When a vacant oxygen site (Va_O) in tetragonal Ag2O4Zn [I41/a] is calculated with r2SCAN with HSE06 band edges (remark: further charges may be stable; The perfect crystal gains by a distortion that a defect or a carrier set off in another calculation, so it is probably unstable at 0 K, and these numbers are for the undistorted form), the transition level above valence band (+1/0) is 1.10 eV, the transition level below conduction band (+1/0) is 1.08 eV, the transition level above valence band (0/-1) is 1.52 eV, the transition level below conduction band (0/-1) is 0.66 eV, the transition level above valence band (-1/-2) is 1.88 eV and the transition level below conduction band (-1/-2) is 0.30 eV.

We ran r2SCAN with HSE06 band edges on a vacant bismuth site (Va_Bi) in cubic BiDyPd [F-43m] (remark: 4f levels left out) and found that its transition level above valence band (+1/0) is 0.12 eV and its transition level below conduction band (+1/0) is 0.11 eV.

We ran HSE06 on a silicon atom occupying an aluminum lattice site (Si_Al) in tetragonal copper(I) tetrabromoaluminate [P-42c] and found that its transition level above valence band (+1/0) is 2.31 eV, its transition level below conduction band (+1/0) is 1.68 eV, its transition level above valence band (0/-1) is 2.33 eV and its transition level below conduction band (0/-1) is 1.65 eV.

We ran r2SCAN+rVV10 with HSE06 band edges on a barium atom occupying a potassium lattice site (Ba_K) in antifluorite potassium hexachloroplatinate(IV) (remark: further charges may be stable) and found that its transition level above valence band (+1/0) is 2.15 eV and its transition level below conduction band (+1/0) is 0.91 eV.

We ran r2SCAN+rVV10 with HSE06 band edges on a carbon atom occupying an antimony lattice site (C_Sb) in orthorhombic Ba2Sb2Zn [Ibam] (remark: further charges may be stable) and found that its transition level above valence band (+1/-1) is 0.34 eV and its transition level below conduction band (+1/-1) is 0.46 eV.

We ran DD-RSH-CAM on a nitrogen atom occupying an oxygen lattice site (N_O) in orthorhombic AsBiCa2O6 [Cmc21] (Wyckoff site 4a, x = 0, y = 0.18, z = 0.76) and found that its transition level above valence band (+1/0) is 0.89 eV, its transition level below conduction band (+1/0) is 4.91 eV, its transition level above valence band (0/-1) is 2.64 eV and its transition level below conduction band (0/-1) is 3.16 eV.

We ran HSE06 on N on O's site in Sr2MgWO6 [I4/m] (site 4e at 0 0 0.26) (remark: further charges may be stable) and found that its transition level above valence band (+3/+2) is 0.66 eV, its transition level below conduction band (+3/+2) is 3.80 eV, its transition level above valence band (+2/-1) is 1.61 eV and its transition level below conduction band (+2/-1) is 2.85 eV.

We ran HSE06 on antisite aluminum on the copper sublattice (Al_Cu) in monoclinic AlCuSeTe [Cc] and found that its transition level above valence band (+2/0) is 1.25 eV, its transition level below conduction band (+2/0) is 0.91 eV, its transition level above valence band (0/-2) is 2.12 eV and its transition level below conduction band (0/-2) is 0.04 eV.

We ran HSE06 on a niobium atom occupying a tungsten lattice site (Nb_W) in 3R-tungsten disulfide and found that its transition level above valence band (0/-1) is 0.09 eV and its transition level below conduction band (0/-1) is 1.51 eV.

We ran r2SCAN with HSE06 band edges on a fluorine atom occupying an oxygen lattice site (F_O) in monoclinic K3O3SV [P21/m] (2e (0.69, 0.25, 0.52)) and found that its transition level above valence band (+1/0) is 2.24 eV and its transition level below conduction band (+1/0) is 2.10 eV.

When a vacant indium site (Va_In) in monoclinic AgCdInSe3 [Cm] is calculated with r2SCAN+rVV10 with HSE06 band edges (remark: further charges may be stable), the transition level above valence band (+1/-1) is 0.16 eV and the transition level below conduction band (+1/-1) is 0.58 eV.

When S on O's site in alpha-MoO3 [Pnma] (site 4c at 0.23 0.25 0.03) is calculated with r2SCAN+rVV10 with HSE06 band edges (remark: further charges may be stable), the transition level above valence band (+4/+2) is 1.74 eV, the transition level below conduction band (+4/+2) is 1.53 eV, the transition level above valence band (+2/0) is 1.91 eV and the transition level below conduction band (+2/0) is 1.36 eV.